Simulation summary

Task: estimate the r2SCAN result for RuCoCrGe (space group F-43m).
Answer: total magnetic moment per atom 0.76 μB per atom

Task: estimate the r2SCAN+U result for CrZnAs2O7 (space group P2_1/c).
Answer: total magnetic moment per atom 0.00 μB per atom

Task: estimate the r2SCAN result for YScCr2B8 (space group P2/m).
Answer: total magnetic moment per atom 0.00 μB per atom

Q: What does r2SCAN give for Ba4GdPt3O12 (space group C2/m)?
A: The total magnetic moment per atom is 0.30 μB per atom.

Q: What does r2SCAN give for PdYbF6 (space group R-3)?
A: The total magnetic moment per atom is 0.00 μB per atom.

Task: estimate the r2SCAN result for Co (space group Im-3m).
Answer: total magnetic moment per atom 1.92 μB per atom
Measurements on Co (Im-3m) find a saturation moment per atom of 1.41 μB (bcc).

Task: estimate the r2SCAN result for Ca3In2 (space group P42/mnm).
Answer: total magnetic moment per atom 0.09 μB per atom

Q: What does r2SCAN+U give for CuAgF3 (space group P6_3/mmc)?
A: The total magnetic moment per atom is 0.00 μB per atom.

Task: estimate the r2SCAN result for PtBa2O4 (space group I4/mmm).
Answer: total magnetic moment per atom 0.03 μB per atom

Task: estimate the r2SCAN+rVV10 result for C24H30Fe4O14 (space group P-1).
Answer: total magnetic moment per atom 0.00 μB per atom

Task: estimate the r2SCAN+U result for K2FeP2O8 (space group P-3).
Answer: total magnetic moment per atom 0.00 μB per atom

Q: What does r2SCAN+U+rVV10 give for MnGe2F6 (space group C2/c)?
A: The total magnetic moment per atom is 0.00 μB per atom.